{"compound": "Rh atom inserted into amorphous Al2O3", "system": "q = 0, ensemble mean over amorphous models, lowest-energy site in each", "method": "r²SCAN", "remark": "not checked against measurements; a learned potential made the glass", "solution energy (against bulk Rh) [eV]": 3.19, "solution energy (against a free Rh atom) [eV]": -2.21}
{"compound": "HfN (hafnium(III) nitride)", "space_group": "Fm-3m", "system": "lithium at the hafnium position (Li_Hf), chemical-potential range limited by precipitation of the pure elements or by vacancies forming spontaneously, without other compounds as competing phases", "method": "optB86b-vdW on r2SCAN geometries", "remark": "not checked against measurements", "solution energy (Hf-rich, Li from bulk Li) [eV]": 0.16, "solution energy (N-rich, Li from bulk Li) [eV]": -1.50}
{"compound": "Mo atom inserted into amorphous GeO2", "system": "charge state q = +3, electron chemical potential at midgap, average over the cells' most stable sites", "method": "r2SCAN+rVV10 on r2SCAN geometries", "remark": "not checked against measurements; a learned potential made the glass", "solution energy (against bulk Mo) [eV]": 0.24, "solution energy (against a free Mo atom) [eV]": -5.75}
{"compound": "IrO2 (iridium(IV) oxide)", "space_group": "P42/mnm", "system": "aluminum at the iridium position (Al_Ir), chemical-potential range limited by precipitation of the pure elements or by vacancies forming spontaneously, without other compounds as competing phases", "method": "r²SCAN", "remark": "not checked against measurements", "solution energy (Ir-rich, Al from bulk Al) [eV]": -5.64, "solution energy (O-rich, Al from bulk Al) [eV]": -8.50}
{"compound": "Ti5Si3", "space_group": "P63/mcm", "system": "Na on Si's site, rich limits set by the pure elements or spontaneous vacancies, ignoring other compounds", "method": "r²SCAN", "remark": "not checked against measurements", "solution energy (Ti-rich, Na from bulk Na) [eV]": 3.56, "solution energy (Si-rich, Na from bulk Na) [eV]": 5.73}
{"compound": "an extra Bi atom in amorphous WN", "system": "relaxed from the largest voids, mean over sites", "method": "PBEsol on r2SCAN geometries", "remark": "not checked against measurements; a learned potential made the glass; the glass settled further at some sites", "solution energy (against bulk Bi) [eV]": 1.54}
{"compound": "amorphous Al2SiO5 network", "system": "one H2O molecule, most stable site in a single supercell, center 2.22 Å from the nearest unperturbed host atom, shortest guest–host distance d(H–O) = 1.71 Å", "method": "rev-vdW-DF2 on r2SCAN+rVV10 geometries", "remark": "not checked against measurements; a learned potential made the glass; for the intact gas, which may also react with the glass", "solution energy (from the free gas, negative if bound) [eV]": -1.10}
{"compound": "Ag (metallic silver)", "space_group": "Fm-3m", "system": "O bound to a monovacancy, O coordination: 4 Ag, incl. E_f(vacancy), O source: H2O, H2 released", "method": "RPBE on rescaled r2SCAN geometries", "remark": "not checked against measurements", "solution energy (without zero-point energy) [eV]": 3.15, "solution energy (with zero-point energy from r2SCAN) [eV]": 2.90}
{"compound": "an extra Ru atom in amorphous Ta75Si25", "system": "relaxed from the largest voids, mean over sites", "method": "PBEsol on r2SCAN geometries", "remark": "not checked against measurements; a learned potential made the glass", "solution energy (against bulk Ru) [eV]": 0.34}
{"compound": "TiC", "space_group": "Fm-3m", "system": "Zn on C's site, rich limits set by the pure elements or spontaneous vacancies, ignoring other compounds", "method": "optB86b-vdW on r2SCAN geometries", "remark": "not checked against measurements", "solution energy (Ti-rich, Zn from bulk Zn) [eV]": 2.50, "solution energy (C-rich, Zn from bulk Zn) [eV]": 3.36}
{"compound": "TiN (titanium(III) nitride)", "space_group": "Fm-3m", "system": "palladium at an interstitial site (Pd_i)", "method": "r²SCAN", "remark": "not checked against measurements", "solution energy (against bulk Pd) [eV]": 10.18}
{"compound": "TiSi (titanium monosilicide)", "space_group": "Pnma", "system": "boron trapped by the titanium vacancy, B next to 3 Si and 6 Ti, host Si displaced off the lattice sites, including the vacancy's formation, B taken from B2H6 with release of H2, removed Ti referred to the pure element", "method": "r²SCAN", "remark": "not checked against measurements", "solution energy (without zero-point energy) [eV]": 3.84, "solution energy (with zero-point energy) [eV]": 3.49}